Computed values

LaAuGe (P63mc, No. 186), P = 0.5 GPa
functional: r2SCAN
remark: doubtful
electronic density of states near the Fermi level (within about 0.2 eV): 0.194 states/eV per atom

AlB2-type NbB2
functional: rev-vdW-DF2
electronic density of states near the Fermi level (within about 0.2 eV): 0.345 states/eV per atom
⟨vF⟩: 8.190 10⁵ m/s